First-principles data

| compound | space group | system | theory | result |
|---|---|---|---|---|
| Be2RbI5 | #157 | - | r2SCAN+rVV10 | Wulff shape elongation 1 |
| Sr2PtO2H2S2 | #12 | - | r²SCAN | Wulff shape elongation 1.74; Wulff shape flatness 1.13; percentage of total facet area from the dominant form in the equilibrium morphology 23 %; weighted surface energy of the Wulff shape 0.47 J/m2; energy of formation of a 5 nm nanocrystal -1.659 eV atom⁻¹; sphericity of the equilibrium crystal shape 0.87 |
| ScRbO2 | #194 | - | r²SCAN | Wulff shape elongation 1; Wulff shape flatness 1; percentage of total facet area from the dominant form in the equilibrium morphology 50 %; weighted surface energy of the Wulff shape 0.69 J/m2; energy of formation of a 5 nm nanocrystal -2.853 eV atom⁻¹; sphericity of the equilibrium crystal shape 0.93 |
| Ir8Sr3NaKSi8 | #107 | - | r2SCAN+rVV10 | Wulff shape elongation 1; Wulff shape flatness 5.89; percentage of total facet area from the dominant form in the equilibrium morphology 76 %; weighted surface energy of the Wulff shape 0.57 J/m2; energy of formation of a 5 nm nanocrystal -0.635 eV atom⁻¹; sphericity of the equilibrium crystal shape 0.57 |
| Ti29N31 | #2 | - | r²SCAN | Wulff shape elongation 1; Wulff shape flatness 1; percentage of total facet area from the dominant form in the equilibrium morphology 33 %; weighted surface energy of the Wulff shape 1.47 J/m2; energy of formation of a 5 nm nanocrystal -1.769 eV atom⁻¹; sphericity of the equilibrium crystal shape 0.81 |
| OsRa2O6 | #164 | - | r²SCAN | Wulff shape elongation 1; Wulff shape flatness 1.51; percentage of total facet area from the dominant form in the equilibrium morphology 44 %; weighted surface energy of the Wulff shape 0.51 J/m2; energy of formation of a 5 nm nanocrystal -1.993 eV atom⁻¹; sphericity of the equilibrium crystal shape 0.89 |
| Zr3MgN4 | #194 | - | r²SCAN | Wulff shape elongation 1.15; Wulff shape flatness 1; percentage of total facet area from the dominant form in the equilibrium morphology 32 %; weighted surface energy of the Wulff shape 2.01 J/m2; energy of formation of a 5 nm nanocrystal -1.602 eV atom⁻¹; sphericity of the equilibrium crystal shape 0.95 |
| HgCo2As2 | #139 | face: (0 0 1) | r²SCAN | Wulff shape elongation 1 |